RPBE predicts that the AgCa3Si3 (20-1) surface in C2/m has a nitrogen adsorption energy calculated with the RPBE functional of -0.53 eV.

RPBE gives the BiPbLa2 (010) surface in Cmcm a nitrogen adsorption energy calculated with the RPBE functional of -0.84 eV.

RPBE gives the Hf3P2S2 (010) surface in Cmmm a nitrogen adsorption energy calculated with the RPBE functional of 0.42 eV.

RPBE gives the La4C5 (110) surface in Pbam a nitrogen adsorption energy calculated with the RPBE functional of -1.37 eV.

RPBE predicts that the Ti5C4N (10-110) surface in R-3m has a nitrogen adsorption energy calculated with the RPBE functional of 0.03 eV.

RPBE predicts that the Zn2Ba4O (001) surface in P4/mmm has a nitrogen adsorption energy calculated with the RPBE functional of -0.58 eV.

RPBE gives the OsNi23Si8 (111) surface in P4/mmm a nitrogen adsorption energy calculated with the RPBE functional of -0.37 eV, an oxygen adsorption energy calculated with the RPBE functional of 0.03 eV and a ΔE_N* − ΔE_O* (RPBE) of -0.40 eV.

RPBE gives the Fe3MnPu4Si4 (001) surface in P-42m a nitrogen adsorption energy calculated with the RPBE functional of -1.28 eV.

RPBE predicts that the NiFe3 (001) surface in P4/nmm (slab: large) has a nitrogen adsorption energy calculated with the RPBE functional of -0.03 eV, an oxygen adsorption energy calculated with the RPBE functional of 0.44 eV and a ΔE_N* − ΔE_O* (RPBE) of -0.47 eV.

RPBE predicts that the (001) surface of Ba2PdSi in P21/m has a nitrogen adsorption energy calculated with the RPBE functional of -0.74 eV, a ΔE_ads(N2) at the RPBE level of -0.06 eV and a ΔE(*N) − ΔE(*N2) (GGA-RPBE) of -0.68 eV.

RPBE predicts that HfSm2N3 in P2_1/m (remark: +0.45 eV on another face) has a nitrogen adsorption energy calculated with the RPBE functional of 0.09 eV.

RPBE gives the RhOs3Ca2 (0001) surface in P6_3/mmc (slab: large) a nitrogen adsorption energy calculated with the RPBE functional of -0.49 eV, an oxygen adsorption energy calculated with the RPBE functional of -0.43 eV and a ΔE_N* − ΔE_O* (RPBE) of -0.07 eV.